Relaxed structures from a DFT study of an N vacancy near the interface of pseudomorphic Al0.5Ga0.5N on GaN(0001)

They can include metastable forms and reference structures, such as a clean host or a free molecule. Learned potentials proposed many of the starting structures, and made any amorphous part.

A periodic cell (Al40Ga120N159, charge +3), relaxed in HSE06:
319
Lattice="12.7344 0 0 0 11.0283 0 0 0 25.6158" pbc="T T T"
N 3.181 1.835 0.676
N 6.374 1.838 0.719
N 9.548 1.838 0.674
N 12.73 1.838 0.719
N 1.585 4.575 0.668
N 4.781 4.578 0.713
N 7.958 4.595 0.675
N 11.142 4.598 0.719
N 6.381 7.359 0.668
N 9.552 7.357 0.718
N 12.714 7.359 0.667
N 1.578 10.123 0.713
N 4.787 10.121 0.668
N 7.963 10.112 0.718
N 11.137 10.109 0.673
N 3.185 7.354 0.8
Ga 1.531 6.4 1.24
Ga 1.589 0.935 1.321
Ga 4.777 0.93 1.308
Ga 7.969 0.921 1.323
Ga 11.131 0.915 1.309
Ga 3.178 3.666 1.305
Ga 6.385 3.671 1.321
Ga 9.545 3.67 1.31
Ga 12.724 3.67 1.321
Ga 4.834 6.405 1.257
Ga 7.967 6.427 1.307
Ga 11.133 6.433 1.321
Ga 6.373 9.194 1.306
Ga 9.554 9.196 1.323
Ga 12.718 9.194 1.305
Ga 3.187 9.257 1.257
N 1.593 0.923 3.295
N 4.772 0.92 3.287
N 7.962 0.918 3.291
N 11.137 0.916 3.283
N 3.18 3.676 3.288
N 6.37 3.678 3.294
N 9.547 3.675 3.285
N 12.733 3.678 3.294
N 1.563 6.417 3.274
N 4.799 6.42 3.285
N 7.955 6.432 3.285
N 11.143 6.434 3.293
N 3.184 9.219 3.285
N 6.363 9.189 3.287
N 9.551 9.193 3.292
N 12.732 9.189 3.287
Ga 3.18 7.351 3.354
Ga 3.183 1.836 3.912
Ga 6.375 1.835 3.896
Ga 9.551 1.839 3.914
Ga 12.722 1.835 3.896
Ga 1.588 4.577 3.896
Ga 4.777 4.577 3.892
Ga 7.964 4.595 3.91
Ga 11.135 4.594 3.906
Ga 6.383 7.362 3.896
Ga 9.548 7.358 3.896
Ga 12.717 7.362 3.895
Ga 1.573 10.118 3.893
Ga 4.791 10.119 3.897
Ga 7.964 10.113 3.911
Ga 11.135 10.114 3.914
N 3.183 1.841 5.885
N 6.381 1.83 5.867
N 9.55 1.838 5.879
N 12.718 1.83 5.867
N 1.595 4.581 5.873
N 4.77 4.58 5.872
N 7.959 4.602 5.881
N 11.141 4.601 5.879
N 6.371 7.365 5.873
N 9.55 7.369 5.866
N 12.73 7.366 5.872
N 1.577 10.112 5.872
N 4.787 10.112 5.874
N 7.954 10.105 5.879
N 11.146 10.105 5.881
Ga 7.973 0.91 6.523
Ga 11.127 0.911 6.523
Ga 1.563 0.971 6.526
Ga 4.802 0.971 6.526
Ga 6.412 3.632 6.524
Ga 12.686 3.632 6.524
Ga 3.183 3.666 6.546
Ga 9.55 3.667 6.522
Ga 8.013 6.43 6.524
Ga 11.086 6.429 6.524
Ga 6.385 9.202 6.545
Ga 9.549 9.202 6.524
Ga 12.715 9.202 6.545
Ga 1.247 6.234 6.656
Ga 5.119 6.233 6.657
Ga 3.182 9.588 6.657
N 1.59 0.915 8.474
N 4.775 0.916 8.472
N 7.958 0.92 8.475
N 11.141 0.921 8.473
N 0.001 3.678 8.472
N 3.183 3.673 8.483
N 6.363 3.678 8.472
N 9.55 3.68 8.472
N 1.586 6.429 8.483
N 4.779 6.429 8.486
N 7.955 6.436 8.47
N 11.144 6.436 8.472
N 3.182 9.197 8.486
N 6.368 9.191 8.483
N 9.549 9.19 8.476
N 12.732 9.191 8.483
Ga 3.184 1.828 9.136
Ga 6.375 1.835 9.136
Ga 9.551 1.842 9.126
Ga 12.722 1.835 9.136
Ga 7.964 4.595 9.13
Ga 11.135 4.593 9.133
Ga 3.182 7.351 9.125
Ga 9.549 7.358 9.135
Ga 7.969 10.117 9.135
Ga 11.131 10.119 9.132
Ga 1.593 4.559 9.161
Ga 4.772 4.558 9.164
Ga 6.398 7.374 9.16
Ga 12.704 7.374 9.16
Ga 1.555 10.123 9.164
Ga 4.81 10.124 9.161
N 3.185 1.838 11.073
N 6.362 1.837 11.077
N 9.552 1.84 11.069
N 12.732 1.837 11.077
N 1.594 4.596 11.082
N 4.771 4.593 11.087
N 7.959 4.598 11.069
N 11.14 4.595 11.075
N 0.001 7.354 11.082
N 3.18 7.351 11.055
N 6.368 7.354 11.082
N 9.547 7.351 11.077
N 1.588 10.108 11.088
N 4.777 10.111 11.082
N 7.955 10.108 11.078
N 11.144 10.111 11.072
Ga 1.591 0.925 11.731
Ga 4.773 0.923 11.742
Ga 7.962 0.921 11.722
Ga 11.136 0.919 11.733
Ga 3.18 3.67 11.746
Ga 6.374 3.675 11.728
Ga 9.547 3.673 11.731
Ga 12.728 3.675 11.728
Ga 1.588 6.433 11.739
Ga 4.776 6.435 11.728
Ga 7.96 6.428 11.739
Ga 11.138 6.431 11.728
Ga 3.184 9.191 11.728
Ga 6.37 9.193 11.745
Ga 9.551 9.192 11.724
Ga 12.724 9.193 11.745
N 1.622 0.937 13.667
N 4.744 0.902 13.69
N 7.988 0.938 13.663
N 11.112 0.902 13.686
N 0.029 3.695 13.665
N 3.152 3.658 13.691
N 6.397 3.695 13.665
N 9.52 3.66 13.684
N 1.563 6.417 13.685
N 7.928 6.416 13.688
N 4.803 6.452 13.662
N 11.172 6.451 13.665
N 3.213 9.206 13.663
N 6.336 9.173 13.691
N 9.58 9.208 13.664
N 12.703 9.173 13.691
Ga 0 1.84 14.297
Al 3.181 1.837 14.286
Ga 6.37 1.84 14.297
Al 9.548 1.838 14.279
Al 1.589 4.595 14.283
Ga 4.778 4.597 14.298
Al 7.958 4.594 14.282
Ga 11.143 4.597 14.297
Ga 3.185 7.354 14.301
Al 6.365 7.352 14.283
Ga 9.553 7.355 14.297
Al 12.732 7.352 14.283
Ga 1.594 10.111 14.299
Al 4.773 10.109 14.284
Ga 7.962 10.113 14.297
Al 11.139 10.11 14.282
N 3.15 1.82 16.172
N 9.517 1.82 16.167
N 0.028 1.855 16.244
N 6.394 1.855 16.244
N 1.559 4.578 16.17
N 4.803 4.613 16.245
N 7.926 4.577 16.169
N 11.17 4.612 16.244
N 6.333 7.333 16.17
N 12.702 7.333 16.17
N 3.211 7.369 16.247
N 9.579 7.369 16.244
N 1.62 10.126 16.245
N 4.741 10.09 16.17
N 7.986 10.126 16.244
N 11.11 10.091 16.169
Al 1.596 0.923 16.814
Ga 4.765 0.913 16.819
Al 7.964 0.923 16.811
Ga 11.131 0.914 16.816
Al 0.005 3.68 16.813
Ga 3.173 3.672 16.819
Al 6.372 3.68 16.813
Ga 9.54 3.671 16.816
Ga 1.581 6.428 16.821
Al 4.78 6.437 16.816
Ga 7.948 6.428 16.817
Al 11.147 6.437 16.813
Al 3.188 9.194 16.816
Ga 6.357 9.185 16.819
Al 9.555 9.194 16.812
Ga 12.724 9.185 16.818
N 1.625 0.938 18.705
N 7.992 0.94 18.702
N 0.034 3.697 18.704
N 6.399 3.697 18.704
N 4.807 6.454 18.708
N 11.177 6.454 18.704
N 3.216 9.209 18.708
N 9.584 9.211 18.702
N 4.743 0.9 18.774
N 11.11 0.902 18.771
N 3.151 3.659 18.775
N 9.518 3.659 18.77
N 1.56 6.416 18.776
N 7.926 6.416 18.773
N 6.334 9.172 18.775
N 12.703 9.172 18.774
Ga 0.006 1.843 19.336
Al 3.177 1.835 19.336
Ga 6.375 1.843 19.336
Al 9.544 1.836 19.335
Al 1.585 4.593 19.34
Ga 4.783 4.601 19.34
Al 7.953 4.592 19.335
Ga 11.149 4.6 19.336
Al 6.361 7.349 19.34
Al 12.728 7.349 19.339
Ga 3.191 7.357 19.343
Ga 9.558 7.358 19.335
Ga 1.6 10.114 19.34
Al 4.769 10.106 19.34
Ga 7.967 10.115 19.335
Al 11.136 10.107 19.335
N 3.148 1.819 21.231
N 9.515 1.819 21.23
N 1.556 4.578 21.237
N 7.924 4.575 21.23
N 6.33 7.332 21.237
N 12.701 7.332 21.237
N 4.738 10.089 21.238
N 11.107 10.09 21.23
N 0.029 1.856 21.299
N 6.397 1.856 21.299
N 4.805 4.615 21.307
N 11.171 4.613 21.299
N 3.213 7.37 21.312
N 9.58 7.371 21.299
N 1.623 10.127 21.307
N 7.989 10.128 21.299
Al 1.595 0.925 21.856
Ga 4.766 0.917 21.853
Al 7.964 0.923 21.857
Ga 11.131 0.914 21.854
Al 0.001 3.679 21.856
Ga 3.173 3.669 21.852
Al 6.374 3.679 21.856
Ga 9.54 3.67 21.854
Ga 1.581 6.429 21.861
Al 4.78 6.437 21.865
Ga 7.952 6.427 21.852
Al 11.144 6.435 21.856
Al 3.188 9.194 21.865
Ga 6.36 9.187 21.852
Al 9.555 9.194 21.856
Ga 12.721 9.187 21.852
N 1.625 0.943 23.759
N 4.742 0.903 23.821
N 7.994 0.94 23.759
N 11.107 0.9 23.821
N 0.031 3.696 23.758
N 3.149 3.654 23.821
N 6.405 3.696 23.758
N 9.517 3.657 23.821
N 1.559 6.416 23.844
N 7.927 6.413 23.82
N 4.807 6.455 23.78
N 11.174 6.452 23.758
N 3.217 9.209 23.781
N 6.336 9.173 23.82
N 9.585 9.211 23.759
N 12.696 9.174 23.82
Ga -0.001 1.841 24.368
Al 3.18 1.834 24.378
Ga 6.376 1.84 24.368
Al 9.547 1.838 24.38
Al 1.585 4.582 24.37
Ga 4.782 4.585 24.357
Al 7.958 4.594 24.379
Ga 11.143 4.598 24.368
Ga 3.187 7.355 24.375
Al 6.375 7.356 24.369
Ga 9.555 7.357 24.367
Al 12.719 7.356 24.37
Ga 1.583 10.12 24.357
Al 4.783 10.115 24.37
Ga 7.967 10.115 24.368
Al 11.134 10.111 24.379

A periodic cell (Al40Ga120N159, charge +2, net moment 1 μB), relaxed in HSE06:
319
Lattice="12.7344 0 0 0 11.0283 0 0 0 25.6158" pbc="T T T"
N 3.181 1.836 0.678
N 6.371 1.839 0.722
N 9.548 1.837 0.676
N 12.733 1.839 0.722
N 1.587 4.584 0.675
N 4.779 4.587 0.719
N 7.957 4.595 0.677
N 11.143 4.597 0.722
N 6.373 7.354 0.674
N 9.552 7.355 0.721
N 12.722 7.355 0.674
N 1.586 10.117 0.719
N 4.78 10.114 0.675
N 7.961 10.111 0.721
N 11.138 10.109 0.676
N 3.185 7.353 0.755
Ga 1.591 0.929 1.33
Ga 4.774 0.924 1.316
Ga 7.966 0.922 1.331
Ga 11.133 0.916 1.318
Ga 3.178 3.668 1.313
Ga 6.379 3.674 1.33
Ga 9.545 3.671 1.318
Ga 12.73 3.674 1.33
Ga 1.558 6.415 1.271
Ga 4.807 6.42 1.286
Ga 7.961 6.428 1.316
Ga 11.138 6.434 1.33
Ga 3.187 9.225 1.286
Ga 6.369 9.191 1.314
Ga 9.554 9.194 1.331
Ga 12.721 9.192 1.314
N 1.593 0.92 3.298
N 4.772 0.918 3.29
N 7.96 0.92 3.296
N 11.139 0.918 3.287
N 0 3.678 3.297
N 3.18 3.675 3.289
N 6.368 3.678 3.298
N 9.547 3.676 3.289
N 1.573 6.423 3.287
N 4.79 6.426 3.296
N 7.955 6.432 3.289
N 11.144 6.434 3.297
N 3.184 9.208 3.296
N 6.364 9.189 3.288
N 9.551 9.192 3.296
N 12.731 9.189 3.288
Ga 3.18 7.351 3.584
Ga 3.183 1.835 3.92
Ga 6.371 1.836 3.912
Ga 9.55 1.839 3.921
Ga 12.726 1.836 3.912
Ga 1.59 4.578 3.912
Ga 4.774 4.577 3.908
Ga 7.962 4.594 3.92
Ga 11.137 4.593 3.916
Ga 6.382 7.362 3.912
Ga 9.548 7.355 3.912
Ga 12.719 7.362 3.911
Ga 1.574 10.116 3.908
Ga 4.79 10.117 3.912
Ga 7.963 10.113 3.917
Ga 11.136 10.114 3.921
N 3.183 1.839 5.886
N 6.368 1.835 5.877
N 9.55 1.838 5.883
N 12.731 1.835 5.877
N 1.599 4.595 5.879
N 4.766 4.594 5.878
N 7.957 4.598 5.884
N 11.142 4.598 5.882
N 0.005 7.361 5.878
N 6.361 7.36 5.879
N 9.549 7.359 5.877
N 1.587 10.102 5.877
N 4.778 10.102 5.879
N 7.954 10.107 5.882
N 11.145 10.108 5.884
Ga 1.58 0.944 6.528
Ga 4.784 0.944 6.528
Ga 7.964 0.916 6.523
Ga 11.135 0.917 6.524
Ga 3.183 3.667 6.537
Ga 6.389 3.656 6.527
Ga 9.55 3.671 6.523
Ga 12.709 3.656 6.527
Ga 7.985 6.428 6.527
Ga 11.115 6.427 6.526
Ga 6.379 9.198 6.537
Ga 9.549 9.196 6.524
Ga 12.72 9.198 6.537
Ga 1.43 6.341 6.592
Ga 4.936 6.339 6.593
Ga 3.182 9.376 6.593
N 1.59 0.916 8.477
N 4.774 0.916 8.475
N 7.957 0.92 8.477
N 11.142 0.92 8.475
N 0.001 3.677 8.476
N 3.183 3.674 8.48
N 6.363 3.677 8.476
N 9.55 3.678 8.475
N 1.591 6.433 8.482
N 4.774 6.432 8.485
N 7.956 6.435 8.474
N 11.143 6.434 8.476
N 3.182 9.19 8.485
N 6.367 9.191 8.48
N 9.549 9.19 8.478
N 12.732 9.191 8.48
Ga 3.183 1.831 9.129
Ga 6.37 1.836 9.128
Ga 9.55 1.841 9.121
Ga 12.726 1.836 9.128
Ga 1.592 4.573 9.14
Ga 4.773 4.572 9.144
Ga 7.962 4.595 9.124
Ga 11.137 4.593 9.127
Ga 3.181 7.351 9.131
Ga 6.386 7.365 9.14
Ga 9.549 7.355 9.128
Ga 12.715 7.365 9.14
Ga 1.569 10.117 9.144
Ga 4.796 10.118 9.141
Ga 7.964 10.114 9.128
Ga 11.135 10.115 9.125
N 3.184 1.839 11.072
N 6.362 1.837 11.076
N 9.552 1.839 11.069
N 12.732 1.837 11.076
N 1.593 4.597 11.075
N 4.771 4.594 11.081
N 7.959 4.597 11.07
N 11.139 4.594 11.075
N 0.002 7.353 11.075
N 3.18 7.351 11.068
N 6.367 7.353 11.075
N 9.547 7.35 11.076
N 1.588 10.107 11.081
N 4.776 10.11 11.075
N 7.955 10.108 11.076
N 11.144 10.11 11.071
Ga 1.591 0.923 11.72
Ga 4.772 0.92 11.731
Ga 7.961 0.921 11.715
Ga 11.137 0.918 11.726
Ga 3.18 3.672 11.733
Ga 6.371 3.676 11.718
Ga 9.547 3.674 11.725
Ga 12.731 3.676 11.718
Ga 1.587 6.432 11.731
Ga 4.777 6.434 11.72
Ga 7.958 6.429 11.729
Ga 11.14 6.432 11.718
Ga 3.184 9.192 11.72
Ga 6.367 9.191 11.733
Ga 9.551 9.191 11.716
Ga 12.727 9.191 11.732
N 1.622 0.937 13.663
N 4.744 0.901 13.686
N 7.988 0.937 13.66
N 11.111 0.902 13.684
N 0.03 3.694 13.661
N 3.152 3.658 13.687
N 6.396 3.694 13.661
N 9.519 3.659 13.683
N 1.562 6.416 13.684
N 7.927 6.416 13.685
N 4.804 6.451 13.661
N 11.172 6.451 13.661
N 3.213 9.207 13.661
N 6.336 9.173 13.686
N 9.58 9.208 13.661
N 12.703 9.173 13.686
Ga 0.001 1.84 14.289
Al 3.181 1.837 14.277
Ga 6.37 1.84 14.289
Al 9.548 1.838 14.273
Al 1.589 4.594 14.276
Ga 4.777 4.596 14.29
Al 7.957 4.594 14.274
Ga 11.143 4.596 14.289
Ga 3.185 7.354 14.292
Al 6.365 7.351 14.276
Ga 9.552 7.354 14.289
Al 12.731 7.351 14.276
Ga 1.593 10.111 14.29
Al 4.773 10.108 14.276
Ga 7.962 10.112 14.289
Al 11.139 10.109 14.274
N 3.15 1.82 16.167
N 9.517 1.819 16.164
N 0.028 1.855 16.24
N 6.394 1.855 16.24
N 1.559 4.577 16.166
N 4.803 4.612 16.241
N 7.925 4.577 16.165
N 11.17 4.612 16.24
N 6.333 7.333 16.166
N 12.702 7.333 16.166
N 3.211 7.369 16.242
N 9.578 7.369 16.24
N 1.62 10.126 16.241
N 4.742 10.09 16.166
N 7.986 10.126 16.24
N 11.11 10.091 16.165
Al 1.596 0.922 16.808
Ga 4.765 0.913 16.813
Al 7.964 0.923 16.807
Ga 11.132 0.914 16.811
Al 0.004 3.68 16.808
Ga 3.173 3.671 16.813
Al 6.372 3.68 16.808
Ga 9.54 3.671 16.811
Ga 1.581 6.428 16.814
Al 4.78 6.437 16.809
Ga 7.949 6.428 16.812
Al 11.147 6.436 16.808
Al 3.188 9.194 16.81
Ga 6.357 9.185 16.813
Al 9.555 9.194 16.807
Ga 12.724 9.185 16.813
N 1.625 0.938 18.701
N 7.992 0.939 18.699
N 0.033 3.696 18.701
N 6.4 3.696 18.7
N 4.808 6.453 18.702
N 11.176 6.453 18.7
N 3.216 9.21 18.703
N 9.584 9.21 18.699
N 4.743 0.9 18.77
N 11.11 0.901 18.768
N 3.151 3.659 18.771
N 9.518 3.658 18.768
N 1.56 6.415 18.771
N 7.926 6.415 18.769
N 6.334 9.172 18.77
N 12.702 9.172 18.77
Ga 0.007 1.843 19.334
Al 3.177 1.835 19.334
Ga 6.375 1.843 19.334
Al 9.544 1.835 19.334
Al 1.585 4.592 19.336
Ga 4.783 4.6 19.337
Al 7.953 4.592 19.334
Ga 11.149 4.6 19.334
Al 6.361 7.349 19.336
Al 12.728 7.349 19.336
Ga 3.191 7.357 19.338
Ga 9.558 7.357 19.334
Ga 1.599 10.114 19.337
Al 4.769 10.106 19.336
Ga 7.967 10.115 19.334
Al 11.136 10.107 19.334
N 3.148 1.818 21.229
N 9.515 1.818 21.228
N 1.556 4.576 21.232
N 7.924 4.575 21.228
N 6.331 7.332 21.232
N 12.7 7.332 21.232
N 4.739 10.089 21.232
N 11.107 10.09 21.228
N 0.029 1.856 21.298
N 6.397 1.856 21.298
N 4.805 4.614 21.302
N 11.172 4.613 21.298
N 3.213 7.37 21.305
N 9.58 7.37 21.297
N 1.622 10.127 21.302
N 7.989 10.127 21.297
Al 1.595 0.924 21.859
Ga 4.766 0.915 21.856
Al 7.964 0.922 21.859
Ga 11.131 0.914 21.857
Al 0.002 3.679 21.859
Ga 3.173 3.67 21.856
Al 6.373 3.679 21.859
Ga 9.54 3.67 21.857
Ga 1.581 6.428 21.86
Al 4.78 6.436 21.863
Ga 7.95 6.427 21.856
Al 11.145 6.435 21.859
Al 3.188 9.194 21.863
Ga 6.359 9.186 21.856
Al 9.555 9.194 21.859
Ga 12.722 9.186 21.855
N 1.625 0.941 23.76
N 4.742 0.901 23.822
N 7.994 0.94 23.759
N 11.107 0.9 23.822
N 0.032 3.696 23.759
N 3.149 3.655 23.823
N 6.403 3.696 23.76
N 9.516 3.657 23.822
N 1.558 6.414 23.833
N 7.926 6.413 23.821
N 4.809 6.454 23.77
N 11.175 6.453 23.759
N 3.218 9.21 23.77
N 6.335 9.172 23.822
N 9.585 9.211 23.759
N 12.698 9.172 23.822
Ga 0.001 1.841 24.375
Al 3.18 1.835 24.384
Ga 6.374 1.841 24.375
Al 9.547 1.837 24.386
Al 1.586 4.587 24.379
Ga 4.782 4.59 24.368
Al 7.957 4.593 24.385
Ga 11.145 4.598 24.375
Ga 3.188 7.355 24.374
Al 6.37 7.353 24.379
Ga 9.555 7.356 24.374
Al 12.723 7.353 24.379
Ga 1.589 10.117 24.368
Al 4.777 10.112 24.379
Ga 7.966 10.114 24.375
Al 11.136 10.109 24.385

A periodic cell (Al40Ga120N159, charge +1), relaxed in HSE06:
319
Lattice="12.7344 0 0 0 11.0283 0 0 0 25.6158" pbc="T T T"
N 0.001 1.839 0.726
N 3.181 1.836 0.682
N 6.368 1.839 0.726
N 9.548 1.837 0.681
N 1.589 4.593 0.684
N 4.777 4.596 0.729
N 7.956 4.594 0.682
N 11.144 4.596 0.726
N 3.185 7.353 0.735
N 6.365 7.351 0.684
N 9.552 7.354 0.726
N 12.73 7.351 0.684
N 1.592 10.111 0.728
N 4.773 10.108 0.684
N 7.96 10.111 0.725
N 11.139 10.109 0.681
Ga 1.594 0.924 1.341
Ga 4.771 0.918 1.327
Ga 7.964 0.923 1.341
Ga 11.135 0.917 1.328
Ga 0.001 3.677 1.341
Ga 3.178 3.671 1.326
Ga 6.374 3.677 1.341
Ga 9.545 3.672 1.328
Ga 1.58 6.427 1.312
Ga 4.785 6.433 1.327
Ga 7.956 6.429 1.328
Ga 11.143 6.435 1.341
Ga 3.187 9.199 1.327
Ga 6.365 9.189 1.326
Ga 9.555 9.194 1.341
Ga 12.725 9.19 1.326
N 1.593 0.917 3.303
N 4.772 0.915 3.295
N 7.959 0.922 3.301
N 11.14 0.919 3.293
N 0.003 3.678 3.304
N 3.18 3.673 3.293
N 6.366 3.679 3.304
N 9.548 3.676 3.293
N 1.588 6.432 3.306
N 4.775 6.434 3.315
N 7.954 6.433 3.295
N 11.145 6.435 3.304
N 3.184 9.19 3.314
N 6.365 9.189 3.293
N 9.551 9.192 3.301
N 12.73 9.19 3.293
Ga 3.181 7.351 3.829
Ga 3.183 1.835 3.928
Ga 6.366 1.837 3.925
Ga 9.55 1.84 3.929
Ga 12.731 1.837 3.925
Ga 1.593 4.585 3.927
Ga 4.772 4.584 3.924
Ga 7.96 4.595 3.929
Ga 11.139 4.594 3.926
Ga 6.375 7.359 3.927
Ga 9.549 7.353 3.925
Ga 12.725 7.359 3.927
Ga 1.579 10.111 3.924
Ga 4.785 10.112 3.927
Ga 7.96 10.112 3.925
Ga 11.139 10.113 3.928
N 0.006 1.837 5.887
N 3.183 1.837 5.888
N 6.358 1.838 5.887
N 9.55 1.839 5.889
N 1.605 4.611 5.888
N 4.76 4.611 5.886
N 7.955 4.596 5.889
N 11.144 4.595 5.887
N 0.019 7.356 5.887
N 6.346 7.355 5.888
N 9.549 7.353 5.887
N 1.598 10.088 5.886
N 4.766 10.089 5.888
N 7.954 10.11 5.886
N 11.144 10.11 5.888
Ga 1.594 0.918 6.527
Ga 4.771 0.919 6.528
Ga 7.958 0.921 6.524
Ga 11.141 0.922 6.525
Ga 3.183 3.67 6.53
Ga 6.368 3.676 6.526
Ga 9.55 3.676 6.525
Ga 12.731 3.676 6.526
Ga 1.585 6.431 6.533
Ga 4.782 6.428 6.534
Ga 7.96 6.429 6.527
Ga 11.14 6.428 6.526
Ga 3.182 9.195 6.534
Ga 6.372 9.194 6.53
Ga 9.549 9.193 6.525
Ga 12.727 9.194 6.53
N 1.592 0.914 8.48
N 4.773 0.915 8.478
N 7.957 0.92 8.481
N 11.142 0.921 8.478
N 0.002 3.678 8.48
N 3.183 3.673 8.479
N 6.362 3.678 8.48
N 9.55 3.678 8.478
N 1.601 6.438 8.47
N 4.764 6.438 8.473
N 7.955 6.434 8.477
N 11.144 6.434 8.479
N 3.182 9.178 8.473
N 6.367 9.191 8.479
N 9.549 9.191 8.481
N 12.732 9.191 8.479
Ga 3.183 1.834 9.121
Ga 6.365 1.837 9.121
Ga 9.551 1.84 9.118
Ga 12.731 1.837 9.121
Ga 1.594 4.59 9.119
Ga 4.771 4.588 9.123
Ga 7.959 4.595 9.119
Ga 11.14 4.594 9.121
Ga 3.181 7.351 9.137
Ga 6.372 7.357 9.12
Ga 9.549 7.353 9.12
Ga 12.73 7.357 9.119
Ga 1.583 10.108 9.123
Ga 4.782 10.11 9.12
Ga 7.96 10.112 9.122
Ga 11.139 10.113 9.119
N 3.185 1.839 11.071
N 6.362 1.837 11.075
N 9.552 1.839 11.07
N 12.732 1.837 11.075
N 1.593 4.598 11.068
N 4.771 4.596 11.074
N 7.959 4.596 11.07
N 11.139 4.593 11.075
N 0.003 7.352 11.068
N 3.18 7.35 11.08
N 6.366 7.352 11.068
N 9.547 7.35 11.075
N 1.59 10.106 11.074
N 4.774 10.109 11.068
N 7.954 10.107 11.076
N 11.144 10.11 11.071
Ga 1.592 0.92 11.709
Ga 4.772 0.918 11.72
Ga 7.96 0.92 11.709
Ga 11.139 0.918 11.72
Ga 0 3.677 11.708
Ga 3.18 3.675 11.72
Ga 6.368 3.677 11.709
Ga 9.547 3.674 11.719
Ga 1.587 6.431 11.724
Ga 4.777 6.433 11.714
Ga 7.956 6.431 11.719
Ga 11.143 6.433 11.708
Ga 3.184 9.192 11.714
Ga 6.364 9.189 11.72
Ga 9.551 9.191 11.709
Ga 12.73 9.189 11.72
N 1.621 0.936 13.659
N 4.744 0.901 13.683
N 7.988 0.937 13.659
N 11.111 0.902 13.682
N 0.03 3.694 13.658
N 3.152 3.659 13.682
N 6.396 3.694 13.659
N 9.519 3.659 13.682
N 1.561 6.416 13.684
N 7.927 6.416 13.682
N 4.805 6.451 13.661
N 11.173 6.451 13.658
N 3.213 9.208 13.661
N 6.335 9.172 13.682
N 9.58 9.208 13.659
N 12.704 9.172 13.682
Ga 0.001 1.84 14.282
Al 3.181 1.837 14.269
Ga 6.369 1.839 14.282
Al 9.549 1.838 14.268
Al 1.589 4.594 14.27
Ga 4.777 4.596 14.284
Al 7.957 4.594 14.268
Ga 11.144 4.597 14.282
Ga 3.185 7.354 14.285
Al 6.365 7.352 14.27
Ga 9.552 7.354 14.282
Al 12.732 7.352 14.27
Ga 1.593 10.111 14.284
Al 4.774 10.108 14.27
Ga 7.961 10.111 14.282
Al 11.14 10.109 14.268
N 3.15 1.819 16.163
N 9.518 1.819 16.162
N 0.028 1.855 16.238
N 6.395 1.855 16.238
N 1.559 4.576 16.164
N 4.803 4.612 16.239
N 7.925 4.576 16.162
N 11.171 4.612 16.238
N 6.334 7.333 16.163
N 12.701 7.333 16.163
N 3.211 7.369 16.239
N 9.579 7.369 16.238
N 1.62 10.126 16.239
N 4.742 10.09 16.164
N 7.987 10.126 16.238
N 11.11 10.09 16.162
Al 1.596 0.922 16.804
Ga 4.765 0.914 16.809
Al 7.963 0.922 16.803
Ga 11.132 0.914 16.808
Al 0.004 3.679 16.804
Ga 3.173 3.671 16.809
Al 6.372 3.679 16.804
Ga 9.54 3.671 16.808
Ga 1.581 6.428 16.809
Al 4.78 6.436 16.805
Ga 7.949 6.428 16.808
Al 11.147 6.436 16.804
Al 3.188 9.194 16.805
Ga 6.357 9.185 16.809
Al 9.555 9.193 16.803
Ga 12.724 9.185 16.809
N 1.625 0.939 18.699
N 7.992 0.939 18.698
N 0.033 3.696 18.698
N 6.4 3.696 18.698
N 4.808 6.453 18.699
N 11.176 6.453 18.698
N 3.217 9.21 18.7
N 9.584 9.21 18.698
N 4.743 0.901 18.768
N 11.11 0.901 18.767
N 3.151 3.658 18.768
N 9.518 3.658 18.767
N 1.559 6.415 18.768
N 7.926 6.415 18.767
N 6.335 9.172 18.768
N 12.702 9.172 18.768
Ga 0.007 1.843 19.335
Al 3.177 1.835 19.335
Ga 6.375 1.843 19.335
Al 9.544 1.835 19.334
Al 1.585 4.592 19.336
Ga 4.783 4.6 19.336
Al 7.953 4.592 19.335
Ga 11.15 4.6 19.335
Al 6.361 7.349 19.335
Al 12.728 7.349 19.335
Ga 3.191 7.357 19.337
Ga 9.558 7.357 19.335
Ga 1.599 10.114 19.336
Al 4.769 10.106 19.335
Ga 7.967 10.114 19.335
Al 11.136 10.106 19.334
N 3.148 1.818 21.23
N 9.515 1.818 21.228
N 1.556 4.575 21.23
N 7.923 4.575 21.229
N 6.331 7.332 21.23
N 12.699 7.332 21.23
N 4.74 10.089 21.23
N 11.107 10.089 21.229
N 0.03 1.856 21.298
N 6.397 1.856 21.298
N 4.805 4.613 21.3
N 11.172 4.613 21.298
N 3.213 7.37 21.301
N 9.58 7.37 21.298
N 1.622 10.127 21.3
N 7.989 10.127 21.298
Al 1.596 0.923 21.864
Ga 4.765 0.914 21.862
Al 7.964 0.922 21.864
Ga 11.132 0.914 21.861
Al 0.004 3.679 21.864
Ga 3.173 3.67 21.862
Al 6.372 3.679 21.864
Ga 9.54 3.67 21.862
Ga 1.581 6.428 21.863
Al 4.78 6.436 21.865
Ga 7.949 6.427 21.862
Al 11.146 6.436 21.864
Al 3.188 9.194 21.865
Ga 6.357 9.185 21.862
Al 9.555 9.193 21.864
Ga 12.723 9.185 21.862
N 1.626 0.94 23.763
N 4.741 0.9 23.825
N 7.993 0.94 23.762
N 11.108 0.9 23.824
N 0.034 3.697 23.763
N 3.149 3.656 23.826
N 6.402 3.697 23.763
N 9.516 3.657 23.824
N 1.557 6.414 23.828
N 7.925 6.414 23.825
N 4.81 6.454 23.766
N 11.177 6.454 23.763
N 3.218 9.21 23.766
N 6.333 9.171 23.826
N 9.585 9.211 23.762
N 12.7 9.171 23.826
Ga 0.003 1.841 24.384
Al 3.18 1.835 24.393
Ga 6.373 1.841 24.384
Al 9.547 1.837 24.393
Al 1.587 4.592 24.393
Ga 4.781 4.596 24.383
Al 7.955 4.593 24.394
Ga 11.146 4.598 24.384
Ga 3.188 7.355 24.382
Al 6.365 7.351 24.393
Ga 9.555 7.356 24.384
Al 12.728 7.351 24.393
Ga 1.595 10.114 24.383
Al 4.773 10.108 24.392
Ga 7.965 10.114 24.383
Al 11.137 10.108 24.393
